Simulation summary

r²SCAN run on cubic europium platinum germanide EuPtGe (space group P213) finished: mean Bader basin volume (Eu) = 21.1 Å³, mean Bader basin volume (Pt) = 28.5 Å³, mean Bader basin volume (Ge) = 20.1 Å³
r²SCAN run on Na4BeH6 (space group Cc) finished: mean Bader basin volume (Na) = 10.7 Å³, mean Bader basin volume (Be) = 2.2 Å³, mean Bader basin volume (H) = 18.3 Å³